[LC-ωPBE] Sn4K2SeS7 (P1): calculated electronic band gap = 7.5 eV
[HSEsol] Pd8Si2P(110) surface (C2/m), film 7.7 angstroms in thickness: calculated electronic band gap = 0.0 eV
[DFT (PBEsol)] Al3NiPtCo (P4/mmm), Au_Pt center, on 1 of 8 sublattice sites: substitution energy E_sub = 1.3 eV
[hybrid DFT (HSE06)] chalcopyrite Ga0.5Al0.5As(110) surface (I-42d), film 14.0 angstroms in thickness: E_surf = 0.8 J/m2
[rev-vdW-DF2] Bi3Sb5O4S8 (Imm2): formation enthalpy = -0.8 eV/atom
[vdW-DF2] L12 titanium trialuminide, Re_Al center, on 1 of 24 sublattice sites (remark: doubtful: it includes the strain energy of another functional's geometry): substitution energy E_sub = -0.4 eV
[PET-OMat-S (machine-learned potential)] orthorhombic indium(II) sulfide, Sc_In center, on 1 of 16 sublattice sites (remark: doubtful: it relaxed to a cell whose proportions differ from the given one's by over 8%): substitution energy E_sub = -1.7 eV
[hybrid DFT (HSE06)] CeGa2 (P6/mmm), (11-20) surface, 6.3 Å film: net magnetization = 0.5 μ_B/atom
[DFT (r2SCAN)] BiIn3Au3Sb2(11-20) surface (P3m1), film 6.9 angstroms in thickness: work function Φ = 4.3 eV
[hybrid DFT (HSE06)] La2PtAuZn4 (Amm2), neutral Au vacancy, 32-atom cell, from the pure elements (remark: doubtful: it includes the strain energy of another functional's geometry): formation energy E_f = 1.6 eV
[DFT (r2SCAN)] Au5Cu3Sn8 (P3m1), neutral Au interstitial, 48-atom cell: largest displacement magnitude among host-lattice atoms = 0.400 Å
[DFT (r2SCAN)] La3B4(100) surface (Immm), film 7.9 angstroms in thickness: average DOS within approximately ±0.2 eV of the Fermi level = 0.606 states/eV per atom
[DFT (LDA)] Cr4LaSe8 (R-3m), Mn_Cr center (site 2 of 2), on 1 of 8 sublattice sites: average DOS within approximately ±0.4 eV of the Fermi level = 0.492 states/eV per atom, spin polarization ratio near the Fermi energy = 55.81 %, net spin magnetization integrated over the cell = 22.71 μ_B, largest on-site spin moment = 2.935 μ_B
[DFT (r2SCAN)] WMg3O6 (R-3), Ta_W center (site 1 of 2), on 1 of 4 sublattice sites: net spin magnetization integrated over the cell = 1 μ_B, largest on-site spin moment = 0.071 μ_B
[r2SCAN+D3(BJ)] Pt5S5Se3Te2 (P3m1): unit-cell parameter a = 3.710 Å, cell length c = 25.38 Å
[DFT (r2SCAN)] AgCs2Cl7(010) surface (I4/mmm), film 15.1 angstroms in thickness: E_surf = 0.1 J/m2